DFT results

* trigonal CoRuNiSi6 [P3m1]: MACE-MPA-0 (machine-learned potential) single-crystal elastic constant C44 41.59 GPa, Poisson's ratio (Voigt–Reuss–Hill average) 0.406, longitudinal wave velocity of the polycrystalline aggregate 6.412 km/s, transverse elastic wave velocity in the polycrystal 2.550 km/s, Debye temperature from elastic constants 358.4 K